Q: What does HSE give for a (100)-oriented La5PAs4 surface (space group Immm) (4.3 Å slab)?
A: The ionization energy is 3.70 eV.